DFT results

extra Zn atom in OSG (SiCOH) with a methyl group on every Si, charge q = 0, average of all cells | HSE06 on r2SCAN geometries (remark: not checked against measurements; the glass is a bond-switching model; a lower path may be missing) | effective migration barrier over 10 Å, measured from the lowest site: 1.41 eV